First-principles data

InN (space group F$\bar{4}$3m) | r2SCAN+rVV10 | magnetic moment: 0.00 μB/atom
LiSr$_3$SbO$_6$ (space group R$\bar{3}$c) | DFT (r2SCAN) | magnetic moment: 0.00 μB/atom
Si(SO4)2 (space group R-3c) | r2SCAN+D4 | magnetic moment: 0.00 μB/atom
Cu2ZrGeS4 (space group P2/m) | DFT (r2SCAN) | magnetic moment: 0.00 μB/atom
Mo$_3$B$_2$S$_9$ (space group P$\bar{6}$2m) | r2SCAN+rVV10 | magnetic moment: 0.00 μB/atom
BaMgPd (space group P4/nmm) | DFT (r2SCAN) | magnetic moment: 0.00 μB/atom
La$_2$Rh$_2$Pb (space group P4/mbm) | DFT (r2SCAN) | magnetic moment: 0.00 μB/atom
ScRh$_3$V$_4$O$_{16}$ (space group C2/m) | DFT (LDA) | magnetic moment: 0.00 μB/atom
rock-salt PrP | DFT-PBEsol (remark: 4f moments left out) | magnetic moment: 0.00 μB/atom
Ti$_3$SiC$_2$ (space group P6$_3$/mmc) | DFT (r2SCAN) | magnetic moment: 0.00 μB/atom
LiPt (space group Pm$\bar{3}$m) | DFT-PBE | magnetic moment: 0.00 μB/atom
Ni$_{17}$Ag$_6$Ge$_3$ (space group P$\bar{1}$) | DFT (r2SCAN) (remark: the magnetic order is undecided) | magnetic moment: 0.26 μB/atom
D019 YMg$_3$ | DFT (r2SCAN) | magnetic moment: 0.00 μB/atom
La$_2$BiI$_2$ (space group P$\bar{3}$m1) | vdW-DF-cx | magnetic moment: 0.00 μB/atom
HoThAl$_4$ (space group I$\bar{4}$m2) | DFT (r2SCAN) (remark: 4f moments left out) | magnetic moment: 0.00 μB/atom
Mg$_2$ScAlO$_5$ (space group P6$_3$/mmc) | DFT (r2SCAN) | magnetic moment: 0.00 μB/atom